Simulation summary

- the transition state of the gas-phase ligand exchange SnCl2 + BBr3 → SnBrCl + BBr2Cl, singlet path, step 2 of 2: ωB97X-D3(BJ) Sn-Cl internuclear distance for the bond broken in going from reactants to products 2.88 Å, MBO of the Sn–Cl bond that breaks in the reaction 0.27, B-Br internuclear distance for the bond broken in going from reactants to products 2.69 Å, MBO of the B–Br bond that breaks in the reaction 0.31, r_Sn–Br (bond formed during the reaction) 2.58 Å, Mayer bond order for the tin–bromine bond established in the course of the reaction 0.80